Calculated properties

We ran r²SCAN on Na2Sr6Ni (space group Fm-3m, No. 225) and found that its adhesion work on the Mg(0001) surface (r2SCAN meta-GGA) is 0.81 J m-2, its interfacial energy with Mg(0001) (r2SCAN) is 0.09 J m-2 and its wetting ratio with the magnesium (0001) surface calculated using the r²SCAN meta-GGA is 0.667.

When SiB3 (space group Imma) (partner: Mg(0001), face: (0 1 1)) is calculated with r²SCAN, the adhesion work on the Mg(0001) surface (r2SCAN meta-GGA) is 2.35 J m-2, the wetting ratio with the magnesium (0001) surface calculated using the r²SCAN meta-GGA is 1.93 and the interfacial energy with Mg(0001) (r2SCAN) is 1.01 J m-2.